Simulation summary

oxygen interstitial in low-density a-InGaZnO4 with a density of 5.53 g cm⁻³, averaged over sites by HSE06 (relaxed in HSE06) + transition-state theory with r2SCAN prefactors (remark: a learned potential made the glass; not checked against measurements; it may sooner change its charge at most sites; a lower hop is often missed) => log10 of the O-O bond-switching rate per second to another O pair over the lowest barrier, charge 0, T = 100 °C -7.4, log10 of the O-O bond-switching rate per second to another O pair over the lowest barrier, charge 0, T = 250 °C -1.5, log10 of the O-O bond-switching rate per second to another O pair over the lowest barrier, charge 0, T = 400 °C 1.8
H-capped Si(111) (one H per first-layer Si) functionalized with 2.6 I per nm² by displacement of H, recoil ejection of SiI from the surface, whole SiI group kicked along the outward surface normal, 3 Si–Si bonds to the surface, group's Si atom 2.48 Å below the topmost atom, 1.15 nm² cell, 0 K by r2SCAN molecular dynamics (remark: not checked against measurements) => estimated asymptotic outward kinetic energy of Si for an initial recoil energy of 29.13 eV 0.12 eV, estimated residual outward kinetic energy of SiI after escape, for a recoil energy of 34.33 eV 24.54 eV
amorphous-state HfOF2, reaction Hf* + 4 F* + C2H6(g) → Hf vacancy + HfF3(C2H5)(g) + HF(g) at a top Hf atom (originally bonded to 6 F), 1.39 nm² surface cell by rev-vdW-DF2//r2SCAN+rVV10 (remark: r2SCAN+rVV10 missed its lab check on which materials etch; one site of one small amorphous model) => overall energy of reaction per atom etched 4.52 eV
amorphous In-Ga-Zn-O (In:Ga:Zn = 4:1:1), O atom (bonded to 3 In and 1 Ga at 1.88 to 2.61 Å), non-defective cell, melt-quench realization 6 by r2SCAN (remark: such values missed their lab check; a learned potential made the glass; the sign means little, as η is near 1) => oxygen-17 quadrupolar coupling C_Q 2.02 MHz, quadrupolar asymmetry parameter ηQ 0.95